Simulation summary

At the PBE level, In₂CeAs₂ in P3̄m1 shows a volume of 26.9 Å³ per atom.

At the LDA level, Co₃Sn₃Si in Cm (ε_biax = +2% in the (001) plane) shows a density of states within about 0.2 eV of the Fermi level of 0.614 states/eV per atom, an energy relative to the unstrained cell of 6.655 meV/atom and a mean in-plane stress, positive in tension of 3.132 GPa.

At the PBEsol level, SnGe₂Si₃N₈ in Pm shows a transverse speed of sound in a polycrystal of 4.106 km/s and an elastic Debye temperature of 595.9 K.

At the PBE level, Pb₄SSe₂Te in Pm shows a mean distance from the Pb site to its 4 nearest neighbours of 3.041 Å.

At the PBEsol level, Ba₂HfZrO₆ in P4/mmm (ε_biax = -2.4% in the (110) plane) shows a volume of 14.0 Å³ per atom.

According to PBE, HfRuNbN₃ in Imm2 (under 16 GPa pressure) has a computed band gap of 0.00 eV.

At the PBE level, CoNiSi₄ in P4/mmm shows a volume of 13.0 Å³ per atom.

At the PBE level, K2Mn5Sn3 in I4/mmm shows an energy of formation of 0.11 eV per atom.